Computed values

- beta-silicon nitride, Al_{Si}, site fraction 1/12: PET-OMat-S+D3(BJ) (machine-learned potential) substitution energy 1.08 eV
- Ga2Al5 [R-3m]: PET-OMAD-S (machine-learned potential) elastic stiffness constant C44 20.31 GPa
- Cs2HgI6Pd [I4/mmm, tetragonal], Va_{Hg}^{×}, 40-atom host supercell: HSE06@PBE theoretical widest gap in the density of states around EF 0.516 eV, theoretical HOMO-LUMO gap 0.516 eV
- gold(I) bromide (AuBr) [P42/ncm, tetragonal], two-dimensional structure, 2L: DFT-HSE06 E_vac − E_CBM 3.35 eV